| Crystal | Case | Method | Remark | O–Si bond length [Å] | O–Al(ads) bond length [Å] |
|---|---|---|---|---|---|
| amorphous SiO2 with 4.1 F per nm² | surface O atom (bonded to Si, and to Al of the adsorbate; 2.1 Å below the adsorbate-free surface's top heavy atom) beside reacted AlMe2Cl (split into CH3AlCl (on O) and CH3 (on Si)), coverage 0.69 per nm² | r²SCAN+rVV10 | one small patch, and a learned potential made the glass; the surface is metastable, as it has a lower form; other products may be lower | 1.59 | 1.74 |